formula & system & functional & remark & result \\
\hline
Ru-segregated Ir(111)/Ti(0001) coincidence interface & A = 1.02 nm² per solute, coincidence lattice of 16:13 surface meshes, azimuthal rotation 13.9°, Ti strained by 2.7% and 2.7% & r2SCAN & not checked against measurements; an idealized interface, with no sites tried inside the Ti; the interface's composition is only metastable; a lower structure may exist; the conductor would break within itself first & energy of segregation to the free titanium fracture surface from substitutional solution in bulk iridium (negative when exothermic) 0.11 eV \\
Pd at the Ir/SiO$_{2}$ coincidence phase boundary, (111) plane of Ir against the O-terminated (0001) plane of α-quartz SiO$_{2}$ & interfacial solute density of one atom per 0.83 nm², 13:4 surface cells in coincidence at 13.9°, SiO$_{2}$ side strained by -0.4% and -0.4% & r2SCAN & not checked against measurements; an idealized interface, with no sites tried inside the SiO2; the partner has distorted; the fracture surfaces are metastable; the bare oxygen-rich face may have a lower form & ΔE$_{seg}$^s, bulk Ir substitutional site → Ir fracture surface (negative if segregation is favored) -0.54 eV \\
coherent Ir(111)/Ru(0001) interface doped with Mo & A = 0.77 nm² per solute, coincidence lattice of 1:1 surface meshes, azimuthal rotation 0°, Ru strained by 0.5% and 0.5% & r2SCAN & not checked against measurements; an idealized interface, with no sites tried inside the Ru; the conductor would break within itself first & energy of segregation to the free ruthenium fracture surface from substitutional solution in bulk iridium (negative when exothermic) 2.31 eV \\
Cu at the coincidence interface of Ir(111) with Al-terminated α-Al2O3(0001) & one solute atom per 0.77 nm², matched at 3:1 surface cells, rotated by 30°, Al2O3 strained by -1.1% and -1.1% & r2SCAN & not checked against measurements; an idealized interface, with no sites tried inside the Al2O3; the cell's two interfaces act on each other across the thin layer & ΔE$_{seg}$^s, bulk Ir substitutional site → Ir fracture surface (negative if segregation is favored) -0.36 eV \\